{"formula": "Zr2CBi2", "sg": "R-3m", "xc": "r²SCAN+rVV10", "bulk modulus [GPa]": 59}
{"formula": "antiperovskite Sr3PbO", "sg": "Pm-3m", "xc": "r²SCAN", "bulk modulus [GPa]": 47}
{"formula": "Ir5ZnGa4", "sg": "P4/mmm", "xc": "r²SCAN", "bulk modulus [GPa]": 245}
{"formula": "ordered MgSe0.875S0.125", "sg": "F-43m", "xc": "r²SCAN", "bulk modulus [GPa]": 51}
{"formula": "ordered HgSe0.5S0.5", "sg": "P3m1", "xc": "r²SCAN+rVV10", "bulk modulus [GPa]": 56}
{"formula": "Sc5O2", "sg": "C2/m", "xc": "LDA", "bulk modulus [GPa]": 103}
{"formula": "Sr2CrMoO6", "sg": "I4/m", "xc": "r²SCAN", "bulk modulus [GPa]": 180}
{"formula": "ScHf3N4", "sg": "Pm-3m", "xc": "r²SCAN", "bulk modulus [GPa]": 268}
{"formula": "MgAs2O6", "sg": "P-31m", "xc": "r²SCAN", "bulk modulus [GPa]": 152}
{"formula": "Nd4GeSe3", "sg": "I4/mmm", "xc": "r²SCAN+rVV10", "bulk modulus [GPa]": 77}
{"formula": "Cu2MoO4", "sg": "P-1", "xc": "r²SCAN", "bulk modulus [GPa]": 48}
{"formula": "Zn2V4O9", "sg": "C2/c", "xc": "r²SCAN+U", "bulk modulus [GPa]": 102}
{"formula": "SrIr4In2Ge4", "sg": "I-42m", "xc": "r²SCAN", "bulk modulus [GPa]": 145}
{"formula": "Y4Al4O11", "sg": "P1", "xc": "r²SCAN", "bulk modulus [GPa]": 186}
{"formula": "Sr2SeS", "sg": "R-3m", "xc": "r²SCAN", "bulk modulus [GPa]": 48}
{"formula": "Hf2Zr6Pd3Ag", "sg": "P4/mmm", "xc": "r²SCAN", "bulk modulus [GPa]": 126}
{"formula": "ZrPt4Ga6", "sg": "P-6m2", "xc": "r²SCAN", "bulk modulus [GPa]": 159}
{"formula": "CdI2-type magnesium diiodide", "xc": "r²SCAN+rVV10", "bulk modulus [GPa]": 18}
{"formula": "Dy2Rh2In", "sg": "Immm", "xc": "r²SCAN", "bulk modulus [GPa]": 111}
{"formula": "BaY7Mo8F48", "sg": "R-3", "xc": "r²SCAN+U", "bulk modulus [GPa]": 7}
{"formula": "Ca3FeAlHf2SiO12", "sg": "I-42d", "xc": "r²SCAN+U", "bulk modulus [GPa]": 136}
{"formula": "PuHgBi2", "sg": "P4/mmm", "xc": "r²SCAN", "bulk modulus [GPa]": 53}
{"formula": "orthorhombic yttrium(III) fluoride", "sg": "Pnma", "xc": "r²SCAN", "bulk modulus [GPa]": 123}
{"formula": "Cu15Al4Sn", "sg": "P4/mmm", "xc": "r²SCAN", "bulk modulus [GPa]": 146}
{"formula": "SmNbSi", "sg": "P4/nmm", "xc": "r²SCAN", "bulk modulus [GPa]": 98}
{"formula": "Rb2SnO3", "sg": "Cmcm", "xc": "r²SCAN", "bulk modulus [GPa]": 51}
{"formula": "K2Nb3F9", "sg": "P-1", "xc": "r²SCAN", "bulk modulus [GPa]": 19}
{"formula": "Sr2PtGa", "sg": "R3m", "xc": "r²SCAN+rVV10", "bulk modulus [GPa]": 27}
{"formula": "Y2NiGa", "sg": "P21/m", "xc": "r²SCAN", "bulk modulus [GPa]": 74}
{"formula": "Y6RhAg5", "sg": "Cmmm", "xc": "r²SCAN", "bulk modulus [GPa]": 77}
{"formula": "Ta3Au2N", "sg": "P4132", "xc": "r²SCAN", "bulk modulus [GPa]": 253}
{"formula": "MoTe", "sg": "P63/m", "xc": "PBEsol", "bulk modulus [GPa]": 27}